Simulation summary

| compound | case | method | remark | result |
|---|---|---|---|---|
| originally adsorbate-free (101) facet of anatase TiO2 after an uptake of 7.8 HF per nm² | 1.16 nm² surface cell | RPBE//r2SCAN+rVV10 | a rebuilt layer, which a real surface needn't reach | shift of the vacuum level from the unmodified surface (against the potential deep in the slab) 0.37 eV |
| HF/SiO2(0001) (α-quartz, 4.9 molecules nm⁻² adsorbed on the clean siloxane-bridged surface) | removal of one surface atom as SiF4(g), 1.44 nm² surface cell | HSE06//r2SCAN+rVV10 | not checked against measurements; a rebuilt layer, which a real surface needn't reach; an upper bound | removal energy (at the easiest site found, with any ligands taken from the surface) 6.88 eV |
| Mo–CH2CHCH2 bond cleavage in adsorbed Mo(CH2CHCH2), giving Mo* + CH2CHCH2*, on Mo(321) | - | r2SCAN+rVV10//rev-vdW-DF2 | this method puts whole depositions too far uphill | reaction energy (each species adsorbed separately) 0.02 eV |
| 4H-SiC(0001) surface with each outermost Si atom capped by a single H | reaction Si-H* + Ru(EtCp)2 → Si-Ru(EtCp)* + EtCpH (Ru(EtCp)2 = bis(ethylcyclopentadienyl)ruthenium), 0.98 nm² supercell, gas pressure 10 Pa | transition-state theory on optB88-vdW//r2SCAN+rVV10 | r2SCAN+rVV10 missed its lab check on sticking probabilities; a lower path may exist; crowded by its periodic images; on the hexagonally stacked one of this polytype's two terraces; the saddle covers only part of the step; the saddle may be that of another motion | Arrhenius activation energy of the reaction from the adsorbed state (250 °C) 3.24 eV; log10 of the rate constant of the reaction from the adsorbed state in s⁻¹ (250 °C) -18.6 |